perovskite CaTiO3 with 1 La for Ca and 1 Sc for Ti in 8 formula units, one quasi-random cell, stress-free, space group P1, pseudocubic axes a ≤ b ≤ c
functional: DFT-PBEsol
remark: not checked against measurements; the perovskite cell's tilts and polarity may come from its cation order
average M–X–M angle between connected octahedra: 153.3 deg
maximum deviation of the cell angles from 90°: 1.1 deg

Ge(111), with one H on each top Ge atom, etch step (*Ge)GeH3 → *GeH + GeH2(g) (GeH2 leaving; once the site has reacted with 2 H2), 1.25 nm² cell
functional: rev-vdW-DF2//r2SCAN+rVV10
remark: r2SCAN+rVV10 missed its lab check on desorption; may include the relief of strain in an etched pit
reaction energy (products separated): 1.82 eV

platinum in Fm-3m, cubic, pure shear stress on the (110) plane in the [1-10] direction
functional: DFT-r2SCAN
remark: a lower, probably false magnetic state was set aside; past the first instability in r2SCAN
shortest Pt–Pt bond length at peak stress among bonds present in the unstrained crystal: 2.71 angstrom
longest Pt–Pt bond length at peak stress (bonds as defined in the unstrained crystal): 2.99 angstrom

alpha-Al2O3 in R-3c, Hg on Al's site, net spin 1 μB at charge 0 and 0 μB at charge -1
functional: HSE06 + one-dimensional multiphonon theory
remark: the carrier changes its orbital on the way; from an extrapolated curve; other routes probably dominate; such values missed their lab check badly, and real capture can be far faster
hole capture cross-section σp at room temperature via direct multiphonon emission, defect charge q = -1 before capture: 2.6e-18 cm²
hole capture cross-section σp at 150 K via direct multiphonon emission, defect charge q = -1 before capture: 3e-18 cm²
hole capture cross-section σp at 450 K via direct multiphonon emission, defect charge q = -1 before capture: 2.9e-18 cm²
direct multiphonon hole capture coefficient at room temperature for the defect in charge state -1: 2.1e-11 cm³/s
activation energy of the hole capture cross section near 300 K for charge state -1: 0.00 eV

polar orthorhombic hafnium oxide in Pca2_1, orthorhombic, pair made of an O-site vacancy and Sc replacing Hf, lowest-energy configuration for each charge state
functional: DFT-HSE06
remark: the supercell may bias an open shell's anisotropy; its two charges lie on unlike sites or axes; not checked against measurements
(0/-1) charge transition level above the VBM at -1.5% hydrostatic volume change: 4.313 eV
(0/-1) charge transition level above the VBM at +1.5% hydrostatic volume change: 4.347 eV
Fermi level above EV at which the stable charge state changes between 0 and -1, with -2% biaxial strain in the (001) plane: 4.373 eV
Fermi level above EV at which the stable charge state changes between 0 and -1, with +2% biaxial strain in the (001) plane: 4.287 eV
(0/-1) charge transition level above the VBM at -1% strain under uniaxial stress along [100]: 4.323 eV
(0/-1) charge transition level above the VBM at +1% strain under uniaxial stress along [100]: 4.333 eV

S diffusion along the coincidence interface of Ir(111) with bcc Ta(110), commensurate 6:5 supercell, rotated 19.5°, with Ta strained 0.8%/-1.3%
functional: DFT-r2SCAN
remark: this method missed its lab check; an idealized interface
substitutional S energy relative to the most stable S site there: 0.20 eV

zinc-blende gallium phosphide in F-43m, cubic, pair made of S replacing P and N replacing P, charge 0, spin 1/2, about Cs symmetry, nucleus: Ga with 3 P at 2.34 to 2.35 Å and 1 S at 2.40 Å, 4.31 Å from the atom with the most spin
functional: r2SCAN on HSE06 geometries
remark: this charge is never the stable one
spin density integrated over the atom's Voronoi cell: 0.036 electrons

Ta2N in P-3m1, free-standing 1.78 nm thick (10-10) film, 20 atomic layers, both faces Ta-terminated and cut 0.89 Å above the next Ta layer
functional: PBEsol on rescaled r2SCAN geometries
remark: not checked against measurements
formation energy per atom relative to the bulk compound at 0 K (chemical potential of excess atoms taken from tantalum metal): 0.271 eV/atom
E_excess/A_nominal at 0 K (surplus atoms vs. metallic Ta): 2.91 J/m2

diamond (carbon), substitutional Cd, charge +1, spin 3/2, about Td symmetry, nucleus: C with 4 C at 1.54 to 1.56 Å, 2.55 Å from the atom with the most spin, mean of 12 alike
functional: r2SCAN on HSE06 geometries
remark: in a test radical the isotropic part was over 25% off the all-electron value
¹³C isotropic hyperfine parameter a_iso: 3.37 MHz
axial component b of the carbon-13 hyperfine tensor (A∥ = a + 2b): -0.38 MHz

migration of the N atom deeper into Nb at its (110) surface, 1.6 N/nm², most stable site at depth ≤ 2.15 Å → most stable site at 2.15–4.3 Å depth
functional: rev-vdW-DF2
remark: this method missed its lab check
overall energy barrier without zero-point correction: 1.55 eV
ΔE_ZPE (transition state minus initial state): -0.03 eV
prefactor of the rate constant at 300 °C: 8.4e+12 s⁻¹

elementary step SiH2I2* → SiH2I* + I* over Co/Si-terminated CoSi(100) with 20.5 Co adatoms per nm², A = 1.17 nm²
functional: harmonic transition-state theory on optB88-vdW//rev-vdW-DF2
remark: the same calculation in rev-vdW-DF2 missed its lab check on clean surfaces' barriers; an adsorbed state may be short-lived; further bonds break past the saddle
log10 of the backward rate constant in site⁻¹ s⁻¹ at 300 °C and unit coverages: -8.3

diffusion of the pair of substitutional S and a vacancy on Si sites along the coincidence interface of Si-terminated CoSi2(111) with β-Si3N4(0001), surface cell ratio 4:1, misorientation 0°, ε1 = -1.2% and ε2 = -1.2% in Si3N4
functional: DFT-PBEsol
remark: the same calculation in r2SCAN missed its lab check; an idealized interface; depends on the coverage, as the cell is narrow
migration energy barrier in the [-101] direction: 1.98 eV
migration energy barrier in the [1-21] direction: 1.98 eV
lowest-direction migration energy relative to bulk: 0.12 eV
migration barrier in the easiest direction minus the bulk's, plus the segregation energy: -0.53 eV